Calculated properties

CdSbO2Br (Cmcm), gap: HSE06, wavelength: 193, period: 100, width: 30, height: 150 by Meep, on r²SCAN with the gap of HSE06 → wire-grid extinction ratio at 193 nm 36.3 dB, wire-grid transmittance at 193 nm 25 %
SSeSi (P3₂21, no. 154) by Meep, on r²SCAN with the gap of HSE06 → wire-grid extinction ratio at 193 nm 42.9 dB, wire-grid transmittance at 193 nm 27 %
In₂N₄SnZn (Pmn2₁, no. 31), gap: HSE06, wavelength: 193, period: 100, width: 30, height: 150 by an index that was given by hand (remark: a lower bound, with an index that was given by hand) → wire-grid extinction ratio at 193 nm 64.4 dB
Mg2Hf2Te4IBr3 (P3m1) by Meep, on r²SCAN+rVV10 → wire-grid extinction ratio at 193 nm 40.7 dB, wire-grid transmittance at 193 nm 27 %
CaISbSr (R3m, no. 160), gap: G0W0, wavelength: 193, period: 100, width: 30, height: 150 by Meep, on r²SCAN with the gap of G0W0 from r²SCAN → wire-grid extinction ratio at 193 nm 26.9 dB, wire-grid transmittance at 193 nm 28 %
GdAlWO6 (Pna21) by Meep, on r²SCAN with the gap of HSE06 → wire-grid extinction ratio at 193 nm 34.1 dB, wire-grid transmittance at 193 nm 29 %
Ga₃La₂O₁₀Pd₁₁Th₄ (I4/mmm, no. 139) by Meep, on r²SCAN → wire-grid extinction ratio at 193 nm 44.5 dB, wire-grid transmittance at 193 nm 28 %
Ba₂LiN₄Re (P2₁/m, no. 11) by Meep, on r²SCAN with the gap of HSE06 → wire-grid extinction ratio at 193 nm 37.7 dB, wire-grid transmittance at 193 nm 28 %